Calculated properties

1. Li2Ni(CO3)2·4H2O in P2_1/c: r2SCAN+U+rVV10 magnetization M 0.1 μ_B/atom